DFT results

At the r2SCAN meta-GGA level, SrLa₂ThN₄ (Fmm2, No. 42) shows an electron effective mass of 0.95 m_e.
According to r2SCAN+U, Cr₂UTcO₈ (Cmmm, No. 65) has an electron effective mass of 5.40 m_e.
At the r2SCAN+rVV10 level, BiICl4 (C2/c) shows an electron effective mass of 1.50 m_e.
At the r2SCAN meta-GGA level, B-type Gd₂O₃ shows an electron effective mass of 1.50 m_e.
According to r2SCAN meta-GGA, SrAl4O7 (Pmn21) has an electron effective mass of 0.44 m_e.
At the r2SCAN meta-GGA level, Rb₂ZrCl₂F₄ (C2/m, No. 12) shows an electron effective mass of 12.00 m_e.
At the r2SCAN meta-GGA level, Ac₂MgRuO₆ (Fm3̄m, No. 225) shows an electron effective mass of 2.60 m_e.
According to r2SCAN+U, SrMnTeO₆ (P312, No. 149) has an electron effective mass of 8.00 m_e.
At the r2SCAN+rVV10 level, NpGeI6 (C2/m) shows an electron effective mass of 3.40 m_e.
At the r2SCAN+rVV10 level, Ge₂IF₃ (C222₁, No. 20) shows an electron effective mass of 0.90 m_e.
According to r2SCAN+rVV10, LiGaZrCl6 (P-31c) has an electron effective mass of 1.50 m_e.
At the r2SCAN+rVV10 level, CdGa₂Cl₈ (C2/m, No. 12) shows an electron effective mass of 0.56 m_e.
According to r2SCAN meta-GGA, Y3AgSiS7 (P63) has an electron effective mass of 1.00 m_e.
At the r2SCAN+rVV10 level, RbLuTe₂ (P6₃/mmc, No. 194) shows an electron effective mass of 0.47 m_e.
According to r2SCAN meta-GGA, BaCuF₅ (Imma, No. 74) has an electron effective mass of 5.10 m_e.
According to r2SCAN+rVV10, TlSrCl₃ (Cmcm, No. 63) has an electron effective mass of 0.57 m_e.
According to r2SCAN+U, Li2MnIrO6 (C2) has an electron effective mass of 10.00 m_e.
At the r2SCAN+rVV10 level, C₁₄H₁₃IN₂O₃ (P1̄, No. 2) shows an electron effective mass of 14.00 m_e.
At the r2SCAN meta-GGA level, PdSiS (Pca2₁, No. 29) shows an electron effective mass of 0.21 m_e.
At the r2SCAN+rVV10 level, Tl₂MnZr₂S₆ (C2/m, No. 12) shows an electron effective mass of 1.00 m_e.
According to r2SCAN meta-GGA, NaS₂ (I4̄2d, No. 122) has an electron effective mass of 2.40 m_e.
At the r2SCAN+rVV10 level, Rb₂Cd₂Po₂S (C2/m, No. 12) shows an electron effective mass of 0.17 m_e.
According to r2SCAN+rVV10, C₁₆H₁₇NO₄SZn (P2₁, No. 4) has an electron effective mass of 16.00 m_e.
According to r2SCAN+rVV10, Mg(NO₃)₂·2H₂O (P2₁/c, No. 14) has an electron effective mass of 4.50 m_e.
According to r2SCAN meta-GGA, Cu₂MgSi₄O₁₂ (P1̄, No. 2) has an electron effective mass of 4.90 m_e.
At the r2SCAN meta-GGA level, CsMnTiS₃ (P1̄, No. 2) shows an electron effective mass of 1.40 m_e.
According to r2SCAN+U+rVV10, MnVI4 (P2/m) has an electron effective mass of 1.80 m_e.
At the r2SCAN meta-GGA level, Rb₃Ac₃PuO₈ (R3̄m, No. 166) shows an electron effective mass of 9.20 m_e.
According to r2SCAN+rVV10, C₁₄H₈O₄ (P2₁/c, No. 14) has an electron effective mass of 2.10 m_e.
According to r2SCAN+U, NaCrF₄ (P2₁/c, No. 14) has an electron effective mass of 2.50 m_e.
At the r2SCAN meta-GGA level, NaTmS₂ (R3̄m, No. 166) shows an electron effective mass of 0.54 m_e.
At the r2SCAN meta-GGA level, RbK₂YbV₂O₈ (P3̄m1, No. 164) shows an electron effective mass of 48.00 m_e.